Calculated properties

zinc blende GaN with Ca on 16.7% of the cation sites and Si on 16.7% of the cation sites, stress-free, one quasi-random Ga32Ca8Si8N48 cell by DFT (LDA) (remark: not checked against measurements) => energy above the wurtzite phase 28.8 meV per formula unit
rock salt Al0.67Sc0.33N with Si on 6.25% of the cation sites and compensating vacancies on 2.08% of the cation sites, stress-free, one quasi-random Al28Sc16Si3N48 cell by r2SCAN+rVV10 (remark: this method missed its lab check) => energy above the wurtzite phase 132.1 meV per formula unit
h-BN-like Ga₀.₇₅Sc₀.₂₅N with 16.7% Lu substitution on the cation sublattice, layers constrained to be planar, stress-free, one quasi-random Ga28Sc12Lu8N48 cell by r2SCAN+rVV10 (remark: not checked against measurements) => energy above the wurtzite phase 153.9 meV per formula unit
GaN with 6.25% cation-site Zr doping compensated by 2.08% cation-site vacancies in the layered-hexagonal (h-BN-type) phase, layers held planar, stress-free, one quasi-random Ga44Zr3N48 cell by DFT (LDA) (remark: not checked against measurements) => energy above the wurtzite phase 374.2 meV per formula unit
zinc blende AlN with Ti on 4.17% of the cation sites and C on 4.17% of the anion sites, stress-free, one quasi-random Al46Ti2C2N46 cell by r2SCAN+rVV10 (remark: not checked against measurements) => energy above the wurtzite phase 50.1 meV per formula unit
NaCl-type AlN with 16.7% Zn and 8.33% V substitution on the cation sublattice, stress-free, one quasi-random Al36Zn8V4N48 cell by DFT (r2SCAN) (remark: the same calculation in r2SCAN+rVV10 missed its lab check) => energy above the wurtzite phase 395.6 meV per formula unit
h-BN-like GaN with 41.7% In substitution on the cation sublattice, layers constrained to be planar, stress-free, one quasi-random Ga28In20N48 cell by DFT (r2SCAN) (remark: not checked against measurements) => energy above the wurtzite phase 404.1 meV per formula unit
rock salt Al0.83Sc0.17N with Y on 12.5% of the cation sites, stress-free, one quasi-random Al34Sc8Y6N48 cell by r2SCAN+rVV10 (remark: this method missed its lab check) => energy above the wurtzite phase 225.4 meV per formula unit